Computed values

With r²SCAN + spin-orbit coupling, we obtain for Sr2Co2GaC (Immm, No. 71) a magnetocrystalline anisotropy constant of 0.22 MJ/m³ and a MAE of 0.081 meV per magnetic atom.
Calculations on MnPdAs2 (Pmn21, No. 31) with r²SCAN + spin-orbit coupling yield a magnetocrystalline anisotropy constant of 0.098 MJ/m³, a MAE of 0.042 meV per magnetic atom, a μ₀H_K of 0.41 T, a hardness parameter κ of 0.59 and a theoretical limit of the magnetic energy product (BH)_max of 71 kJ/m³.